Computed values

Q: What does HSE06 ΔSCF on r²SCAN+rVV10 geometries give for an N atom (in C6H17HfN3; bonded to 2 C and Hf) of the adsorbed product of the step O-Hf(NMe2)3* + O → O-Hf(NMe2)2(NMeCH2)* + OH (earlier: Hf(NMe2)4 binds at O-H and loses NMe2 as HNMe2) on hydroxylated monoclinic HfO2(-111), with 2.3 terminal OH and 2.3 bridging OH per nm² (coverage 0.76 per nm²) (remark: its lab check passed, but had no case like this; the product may have lower forms)?
A: The N 1s BE (vs. E_vac of the adsorbate-free surface, one-point calibration to experiment) is 402.74 eV.

Task: estimate the DD-RSH-CAM result for an O substitutional on Se (OSe) in orthorhombic germanium selenide.
Answer: only stable charge state q 0.00 e

Task: estimate the ωB97M-V//r²SCAN+rVV10 result for EtOH adsorbed on GaN(10-10), with one F on each top Ga and one H on each top N (coverage 1.01 per nm², intact) (remark: not checked against measurements).
Answer: adsorption energy (negative if bound) -0.91 eV

Q: What does HSE06 hybrid DFT give for the K-Ge pair (Kᵢ–Ge_Si) in α-quartz silica [P3₂21, no. 154] (charge 0, spin 1/2, about C1 symmetry, nucleus: Ge with 4 O at 1.83 to 1.90 Å, part of the defect and with the most spin) (remark: this charge is never the stable one)?
A: The ⁷³Ge quadrupolar coupling constant is -41.2 MHz, the electric field gradient asymmetry parameter is 0.21, the local spin population from Voronoi analysis is 0.503 electrons, the s-projected spin magnetization within the atom's PAW sphere is 0.223 electrons, the l = 1 component of the spin population in the atom's PAW sphere is 0.106 electrons and the d-projected spin magnetization within the atom's PAW sphere is 0.016 electrons.

Q: What does r2SCAN meta-GGA give for Cr solute at the Σ3 (112)[11̄0] STGB in fcc Cu (substituting for Cu 2.0 Å from the boundary plane, one solute atom per 0.63 nm²) (remark: this method missed its lab check)?
A: The segregation energy ΔE_seg from a bulk Cu substitutional site (negative if bound) is 0.08 eV.

Task: estimate the r²SCAN on r²SCAN+rVV10 geometries result for an F atom (bonded to W; F-W 1.83 Å; one of 2 alike) of intact adsorbed WF6 on bare, unpassivated (1̄11) surface of the monoclinic polymorph of ZrO₂ (coverage 0.75 per nm²) (remark: at best metastable, as a reacted form is lower; less sure, as electrons probably drifted into a level that the hole pulls down).
Answer: Bader charge of F with the core hole (hole charge included) 0.06 e and screening electrons gained by the adsorbate with the core hole (Bader count, which overstates charge transfer) 0.28

Task: estimate the r²SCAN with semicore states result for an In atom (bonded to 5 O at 2.06 to 2.16 Å) in amorphous InGaZnO_x (In/Ga/Zn molar ratio 3/2/1) (defect-free, quenched sample 6) (remark: such values missed their lab check, which had only other elements; a learned potential made the glass).
Answer: ¹¹⁵In C_Q 182 MHz

Q: What does DD-PBE0 on HSE06 geometries give for Si on As's site next to a vacancy of As in zinc-blende GaAs [F-43m] (charge -1, spin 1/2, about C1 symmetry, nucleus: Ga with 3 As at 2.48 to 2.49 Å, with the most spin) (remark: this charge is never the stable one)?
A: The local spin population from Voronoi analysis is 0.369 electrons.

Q: What does r2SCAN meta-GGA give for Si-substituted AlSb (F-43m, 3.12% Si occupancy on the Sb site, 5.4×10²⁰ cm⁻³) (periodic array of neutral dopants, at the undoped r2SCAN+rVV10 lattice, no spin-orbit coupling) (remark: the same calculation in HSE06 missed its lab check)?
A: The calculated Δ(EC − EV) on doping for the host-like band edges is -0.026 eV.

Q: What does LAK on r²SCAN geometries give for an O atom (bonded to 2 In and 2 Zn; 2.46 Å from the defect) at an O vacancy holding two H (charge 0; as two H on metals; the missing O was bonded to 2 In and 2 Zn; nearest metals In at 2.1 Å, Zn at 2.2 Å, Zn at 2.4 Å, In at 2.8 Å and Zn at 3.0 Å) in amorphous In-Zn oxide (In:Zn = 1:2) (remark: such values missed their lab check; a learned potential made the glass; includes a lasting rearrangement of the glass; the sign means little, as η is near 1)?
A: The ¹⁷O quadrupole coupling constant (C_Q) is -1.02 MHz.

Task: estimate the dielectric-dependent range-separated hybrid r²SCAN result for the P_Cl substitutional defect in freestanding single-layer β-ZrNCl (remark: such values missed their lab check).
Answer: acceptor level (1−/0) above Ev 2.85 eV, acceptor level (1−/0) below Ec 1.03 eV, (0/-1) transition level referenced to vacuum -5.12 eV, double acceptor level (2−/1−) above Ev 3.44 eV, double acceptor level (2−/1−) below Ec 0.45 eV and (-1/-2) transition level referenced to vacuum -4.53 eV

Task: estimate the RPBE//rev-vdW-DF2 result for cyclo[C(CH2)CCHCHCH] adsorbed on Al-terminated D023-ZrAl3(110) (remark: the same calculation in rev-vdW-DF2 missed its lab check).
Answer: ΔE_form (ref. CH₄(g) and H₂(g)) 8.19 eV

Q: What does GGA-PBEsol give for Asᵢ migration in sphalerite (zinc sulphide) (path: the lowest for long-range travel, charge -1) (remark: not checked against measurements)?
A: The diffusion barrier is 0.44 eV.

Task: estimate the RPBE on r²SCAN geometries result for a Ca substitutional on Ti (CaTi) in TiC (titanium carbide) [Fm3̄m, no. 225] (rich limits set by the pure elements or spontaneous vacancies, ignoring other compounds) (remark: not checked against measurements).
Answer: solution energy of Ca under Ti-rich conditions, relative to bulk Ca 4.24 eV and solution energy of Ca under C-rich conditions, relative to bulk Ca 3.74 eV

Q: What does optB86b-vdW give for a 7-layer stack of MoSe2 in AbA BcB CaC AbA BcB CaC AbA stacking (sites lettered from the bottom, anions in capitals) (remark: not checked against measurements; sensitive to the choice of valence shells)?
A: The binding energy per pair of adjacent layers is 24.98 meV Å⁻².

Q: What does rev-vdW-DF2 give for CH3CH2OH adsorbed on Ir(111) precovered with 1.9 (MeCp) per nm² (1.61 nm² cell)?
A: The q_Bader(ads) is 0.02 e, the adsorbate-induced work function change is -0.27 eV and the highest harmonic wavenumber of the adsorbate is 3417 cm-1.

Task: estimate the r²SCAN+rVV10 result for antipolar orthorhombic (Pbca) ZrO2 with N on 3.12% of the anion sites and F on 3.12% of the anion sites (stress-free, Zr32O60N2F2 cell) (remark: not checked against measurements).
Answer: energy relative to the polar o-phase (Pca2_1) -14.6 meV per formula unit

Task: estimate the ωB97X-D3(BJ) result for gaseous W(CO)5(NMe3)⁺ (doublet, cation of: pentacarbonyl(trimethylamine)tungsten).
Answer: maximum net Hirshfeld spin population (α − β) on one metal-bound CO 0.13 and Hirshfeld α−β population on the NMe3 ligand 0.04

Q: What does DD-PBE0 on HSE06 geometries give for the Ge-Ge pair (GeAl–GeAl) in corundum (aluminum oxide) (charge +1, spin 1/2, about C3 symmetry, nucleus: O with 2 Al at 1.85 to 1.88 Å and 1 Ge at 1.93 Å, 2.25 Å from the atom with the most spin, mean of 3 alike) (remark: this charge is never the stable one)?
A: The isotropic part of the ¹⁷O hyperfine tensor is -60.1 MHz, the ¹⁷O dipolar hyperfine coupling T (A∥ = a_iso + 2T) is -11.3 MHz and the local spin population from Voronoi analysis is 0.070 electrons.

Q: What does HSE06 hybrid DFT give for the N-N pair (NO–NO) in zircon-type ZrSiO₄ (charge -1, spin 1/2, about C1 symmetry, nucleus: Zr with 7 O at 2.12 to 2.35 Å and 1 N at 2.19 Å, 4.77 Å from the atom with the most spin) (remark: this charge is never the stable one; the isotropic part is numerically unsure by about 3 MHz; the isotropic part lacks core polarization)?
A: The zirconium-91 principal hyperfine coupling (smallest in magnitude) is -8.69 MHz, the A(⁹¹Zr) principal value (middle in magnitude) is -8.89 MHz and the ⁹¹Zr principal hyperfine coupling constant of largest magnitude is -14.9 MHz.

Task: estimate the TASK on r²SCAN+rVV10 geometries result for the Au/o-ZrO₂/Au stack in short circuit ((001)-oriented Pca2_1 film, (111)-oriented metal) (8 cation planes thick, fcc Au strained to fit the film, abrupt single-domain model, polarization counted from cubic fluorite) (remark: the same calculation in HSE06 missed its lab check; an electrode reconstructed).
Answer: φBn at the interface where P points from the electrode into the film 3.07 eV, Schottky barrier for electrons ΦBn (P toward the contact) 3.26 eV, hole barrier height for polarization directed away from the interface 2.11 eV and hole barrier Φh at the interface with positive bound polarization charge 1.92 eV

Task: estimate the PBEsol on r²SCAN geometries result for Bi substituting for Hf in amorphous Hf₄₁Si₁₁N₄₈ (mean over sites) (remark: not checked against measurements; a learned potential made the glass; only 2 sites gave a value; sites were chosen for an easy hop of the host's atom).
Answer: vacancy binding energy, Eb, with a neighbouring Hf vacancy (positive if attractive) -0.16 eV and vacancy-hop activation energy relative to Hf self-diffusion (migration barrier difference minus binding energy) -0.72 eV

Q: What does LAK on r²SCAN geometries give for crystalline InAlP₂ (P-4m2) with 3.4×10²⁰ cm⁻³ of Si impurities at 3.12% In-site occupancy (ordered alloy, periodic array of neutral dopants, at the undoped r2SCAN lattice, no spin-orbit coupling) (remark: not checked against measurements)?
A: The energy of the conduction-band valley at fractional position 0.21 along the Γ→Z line relative to the conduction-band minimum, undoped host is 0.137 eV, the energy of the conduction valley at R relative to the band edge in the undoped host is 0.323 eV and the Δ(ER − E_CBM) of the conduction valley at R on doping is 0.020 eV.

Task: estimate the TASK result for C on Ga's site with added H near the interface of Al2O3 on GaN(0001) (3.3 Å into the GaN from interface 1, the Ga face, (0001), of GaN against Al2O3) (remark: one site in one model; a metastable level in HSE06; the passivant doesn't stay bonded at the defect; includes a wider rearrangement of the stack; involves a charge at which the stack's own anions bond to each other; the same calculation in HSE06 missed its lab check).
Answer: +4/+3 trap level above the GaN valence band edge 1.25 eV